First-principles data

When tetragonal IrMn2Ni9 (P4/mmm) is calculated with r²SCAN, the mean Bader basin volume (Mn) is 10.2 Å³, the mean Bader basin volume (Ni) is 11.2 Å³ and the mean Bader basin volume (Ir) is 16.0 Å³.